Calculated properties

compound; symmetry; system; method; remark; result
SiC (silicon carbide); P63mc, #186; sulfur on the carbon sublattice at a threading edge dislocation with b = 1/3⟨11-20⟩, 4H form, slip vector 1/3⟨11-20⟩ on (1-100), line sense along [0001], best core structure found by energy, defect repeat distance along the line 10.1 Å; HSE06 on r2SCAN geometries; "the same calculation in r2SCAN missed its lab check in Si; may not be converged with the cell's size; a better reconstructed core would probably bind less"; "defect–dislocation binding energy at EF = EV + 0.97 eV, positive for attraction 3.35 eV; defect–dislocation binding energy at EF = EV + 1.89 eV, positive for attraction 4.88 eV"
Si (silicon); Fd-3m, #227; tungsten replacing silicon at the Shockley partial of 90° character, Burgers vector 1/6⟨112⟩, line along ⟨110⟩, glide plane (111), core structure: glide set, with the single-period reconstruction, one defect per 15.4 Å of line; r2SCAN; "this method missed its lab check; the clean core has a lower form, which was corrected for"; "binding energy to the dislocation in charge state 0 (positive = attractive) 1.22 eV; binding energy to the dislocation in charge state -1 (positive = attractive) 1.57 eV"
GaAs (gallium(III) arsenide); F-43m, #216; P on As's site at the Ga core of the perfect 60° dislocation, Burgers vector 1/2⟨110⟩, line along ⟨110⟩, glide plane (111), core structure: glide set, with a 5/7 ring and a single period, one defect per 16.0 Å of line; dielectric-dependent r2SCAN hybrid on r2SCAN geometries; the same calculation in r2SCAN missed its lab check in Si; binding energy to the dislocation in charge state 0 (positive = attractive) 0.14 eV